Computed values

SevenNet-l3i5 (machine-learned potential) run on Fe5CdO8 in F-43m finished: bulk modulus = 147 GPa
LDA run on Sc2ZnSiO6 in P21/c finished: electron effective mass m* = 2.11 m₀
PBE run on Co2PdPtCu4 in P4mm, at 5 GPa finished: change in cell volume = -2.808 %
PBE run on rhombohedral Sb, uniaxial strain ∥ [0001]: +1.2% (remark: doubtful) finished: length of lattice vector c = 11.59 Å; vs measured: unstrained Sb (trigonal, R-3m): a = 4.307, c = 11.273 Å